P-type carriers in alpha-Bi(SeO₃)Cl was studied in r2SCAN + spin-orbit coupling (remark: The holes are so heavy that they may hop rather than move in bands, which the calculation assumes), where its highest power factor over relaxation time (300 K) equals 7.4 ×10¹⁰ W/(m K² s), its highest power factor over relaxation time (600 K) equals 8.6 ×10¹⁰ W/(m K² s) and its highest power factor over relaxation time (900 K) equals 8.9 ×10¹⁰ W/(m K² s).

hexagonal Laves phase FeBe₂ was studied in DFT (r2SCAN), where its rms displacement along one axis at 0 K (Fe) equals 0.037 Å and its rms displacement along one axis at 0 K (Be) equals 0.061 Å.

Within r2SCAN+U and HSE06, ordered scheelite-type bismuth iron molybdate is found to have a static permittivity of 26.

wurtzite-stannite copper zinc silicon selenide was studied in DFT (r2SCAN), where its isochoric specific heat at 298 K equals 0.346 J/(g K).

Within HSE06 + spin-orbit coupling, ordered Hg₀.₅Cd₀.₅S in Pmn2₁ is found to have a undoped Seebeck coefficient with scattering by density of states (900 K) of -683 μV/K.

CuCdAlS₃ in Cm was studied in DFT (r2SCAN), where its strongest Raman line equals 262 cm-1, its strongest Raman line percent of area equals 39, its strongest Raman line efficiency equals 1300 ×10⁻⁹ per cm per sr, its total Raman efficiency equals 3300 ×10⁻⁹ per cm per sr and its mean electronic permittivity equals 6.07.

Sr₂TmTaO₆ in P2₁/c was studied in DFT (r2SCAN) (remark: without LO-TO splitting), where its top optical phonon equals 814 cm⁻¹.

NdAlGe2O7 in P21/c was studied in DFT (r2SCAN), where its isochoric specific heat at 298 K equals 0.455 J/(g K).

MgNiO2 in R-3m (at 300 K) was studied in r2SCAN+U, where its median free path (heat carriers) equals 44 nm, its median speed (heat carriers) equals 4.5 km/s and its median lifetime (heat carriers) equals 9.4 ps.

Within DFT (r2SCAN), Cu2ZnSiTeS3 in Cm is found to have an elastic constant (C44) of 47.9 GPa, an elastic constant (C55) of 46.4 GPa, an elastic constant (C66) of 21.8 GPa, an elastic constant (C15) of -0.4 GPa, an elastic constant (C25) of -2.4 GPa and an elastic constant (C35) of 0.5 GPa.

SrPd4B in Pnma was studied in DFT (r2SCAN), where its resistivity rise at 300 K equals 0.38 % per K, its resistivity at 77 K equals 3.3 μΩ cm, its resistivity of 8nm wire along best of three axes at 300 K equals 29 μΩ cm, its current weighted mean free path at 300 K equals 13 nm, its Drude lifetime at 300 K equals 23 fs and its electronic thermal conductivity by Wiedemann Franz at 300 K equals 38 W/(m K).

In₅As₃S₃ in Pmm2 was studied in HSE06 + spin-orbit coupling, where its undoped Seebeck coefficient (600 K) equals -300 μV/K and its undoped Seebeck coefficient (900 K) equals -203 μV/K.

P-type carriers in ordered In₂Se₀.₅S₂.₅ in Pmmn was studied in r2SCAN + spin-orbit coupling (remark: The undoped crystal's own electrons and holes change the coefficient by 10 μV/K or more up to 10¹⁹ per cm³ at 900 K, and the second set's often at heavier doping and lower temperature too. Those values hang on the gap, and on giving electrons and holes the same relaxation time. r2SCAN usually makes a gap too narrow. HSE06 gives these bands a gap of 1.27 eV), where its highest power factor over relaxation time (300 K) equals 9.3 ×10¹⁰ W/(m K² s), its highest power factor over relaxation time (600 K) equals 22 ×10¹⁰ W/(m K² s) and its highest power factor over relaxation time (900 K) equals 29 ×10¹⁰ W/(m K² s).

K2Au2P2Se6 in C2/m was studied in r2SCAN + spin-orbit coupling (remark: The undoped crystal's own electrons and holes change the coefficient by 10 μV/K or more up to 10¹⁸ per cm³ at 900 K, and the second set's often at heavier doping and lower temperature too. Those values hang on the gap, and on giving electrons and holes the same relaxation time. r2SCAN usually makes a gap too narrow. HSE06 gives these bands a gap of 1.74 eV), where its undoped conductivity over relaxation time (best conducting, 600 K) equals 9.9e-05 ×10¹⁸ per Ω m s, its undoped conductivity over relaxation time (best conducting, 900 K) equals 0.010 ×10¹⁸ per Ω m s, its undoped conductivity over relaxation time (second, 600 K) equals 3.5e-05 ×10¹⁸ per Ω m s, its undoped conductivity over relaxation time (second, 900 K) equals 0.0033 ×10¹⁸ per Ω m s, its undoped conductivity over relaxation time (third, 600 K) equals 2.4e-05 ×10¹⁸ per Ω m s and its undoped conductivity over relaxation time (third, 900 K) equals 0.0021 ×10¹⁸ per Ω m s.

VF₃·2H₂O in P2₁/c was studied in r2SCAN+U+rVV10 and HSE06, where its highest polar longitudinal frequency equals 3494 cm-1.

Within DFT (r2SCAN), rhombohedral silver bismuth selenide is found to have a nearest neighbours (Ag–Se) of 2.88 Å and a nearest neighbours (Bi–Se) of 2.96 Å.

Co₃FeSe₄ in Cm was studied in DFT (r2SCAN) (remark: has imaginary modes), where its most imaginary phonon frequency equals -11 cm-1.

HoHSe in P-6m2 was studied in DFT (r2SCAN), where its largest Pockels coefficient equals 1.34 pm/V, its largest n3r equals 29.5 pm/V and its largest n3r over the permittivity along the field equals 2.27 pm/V.

Within r2SCAN+rVV10, K₃GdAs₂S₈ in C2/c is found to have a mean on site force constant (K) of 28 N/m, a mean on site force constant (Gd) of 124 N/m, a mean on site force constant (As) of 333 N/m and a mean on site force constant (S) of 122 N/m.

Within r2SCAN + spin-orbit coupling, conduction-band electrons in DyIr₃B₂ in P6/mmm (remark: The undoped crystal's own electrons and holes change the coefficient by 10 μV/K or more up to 10²¹ per cm³ at 300 K, up to 10²¹ at 600 K and up to 10²¹ at 900 K, and the second set's often at heavier doping and lower temperature too. Those values hang on the overlap, and on giving electrons and holes the same relaxation time. r2SCAN can close a real gap. In the DFT code and without spin-orbit coupling, HSE06 gives these bands no gap) is found to have a Seebeck coefficient at 900 K (doping 1e+18 per cm³) of -28 μV/K, a Seebeck coefficient at 900 K (doping 1e+19 per cm³) of -28 μV/K, a Seebeck coefficient at 900 K (doping 1e+20 per cm³) of -28 μV/K and a Seebeck coefficient at 900 K (doping 1e+21 per cm³) of -27 μV/K.

Cu₆TaVS₈ in P-4m2 (at 600 K) was studied in DFT (r2SCAN), where its lattice thermal conductivity (a) equals 2.4 W/(m K), its lattice thermal conductivity (b) equals 2.4 W/(m K) and its lattice thermal conductivity (c) equals 2.5 W/(m K).

LiCa3RuO6 in R-3c was studied in DFT (r2SCAN), where its energy above hull equals 0.0 meV/atom, its cohesive energy equals 5.35 eV/atom and its density equals 4.11 g/cm³.

Within r2SCAN+rVV10, Ba₂NiZrS₅ in Cmc2₁ is found to have a rms displacement along one axis at 298 K (Ba) of 0.106 Å, a rms displacement along one axis at 298 K (Ni) of 0.114 Å, a rms displacement along one axis at 298 K (Zr) of 0.101 Å and a rms displacement along one axis at 298 K (S) of 0.106 Å.

Within HSE06 + spin-orbit coupling, p-type carriers in CaB₂S₃O₁₃ in P2₁/m (remark: The holes are so heavy that they may hop rather than move in bands, which the calculation assumes) is found to have a Seebeck coefficient at 900 K (doping 1e+18 per cm³) of 852 μV/K, a Seebeck coefficient at 900 K (doping 1e+19 per cm³) of 653 μV/K, a Seebeck coefficient at 900 K (doping 1e+20 per cm³) of 455 μV/K and a Seebeck coefficient at 900 K (doping 1e+21 per cm³) of 258 μV/K.

pucherite (BVO) was studied in DFT (r2SCAN), where its vibrational free energy (50 K) equals 65 meV/atom, its vibrational free energy (100 K) equals 62 meV/atom, its vibrational free energy (200 K) equals 50 meV/atom, its vibrational free energy (298 K) equals 29 meV/atom, its vibrational free energy (600 K) equals -69 meV/atom and its vibrational free energy (1000 K) equals -254 meV/atom.

Y₄GaGe₃ in Pmm2 was studied in DFT (r2SCAN), where its highest phonon energy equals 26 meV.

Within r2SCAN+rVV10, Cs₂UTe₃ in C2/m is found to have a net moment of 0.0 μB per atom.

Conduction-band electrons in InGaTe₃ in Cc was studied in HSE06 + spin-orbit coupling, where its highest power factor over relaxation time (with a coefficient of at least 100 microvolt per K, 600 K) equals 35 ×10¹⁰ W/(m K² s).

Within HSE06 + spin-orbit coupling, p-type carriers in titanium trisulfide (TiS₃) in Cmcm is found to have a Seebeck coefficient at 300 K (doping 1e+18 per cm³) of 464 μV/K, a Seebeck coefficient at 300 K (doping 1e+19 per cm³) of 270 μV/K, a Seebeck coefficient at 300 K (doping 1e+20 per cm³) of 106 μV/K and a Seebeck coefficient at 300 K (doping 1e+21 per cm³) of 56 μV/K.

Within DFT (r2SCAN), LaAl(PO₄)₂ in P-3 (at 300 K) is found to have a median free path (heat carriers) of 2.6 nm, a median speed (heat carriers) of 2.9 km/s and a median lifetime (heat carriers) of 0.92 ps.

Within DFT (r2SCAN), La2RhIn8 in P4/mmm is found to have a mean on site force constant (La) of 121 N/m, a mean on site force constant (Rh) of 117 N/m and a mean on site force constant (In) of 70 N/m.

KTb₂CuS₄ in Cmcm was studied in DFT (r2SCAN), where its isochoric specific heat at 298 K equals 0.339 J/(g K).